Simulation summary

| formula | space group | theory | mean nearest-neighbour distance [angstrom] | unit-cell parameter a [angstrom] | cell parameter along the c axis [angstrom] | average nearest-neighbor distance at the 4-coordinate Cd site [angstrom] |
|---|---|---|---|---|---|---|
| cadmium oxide | No. 131 | r2SCAN | 2.219 | 3.309 | 5.913 | 2.219 |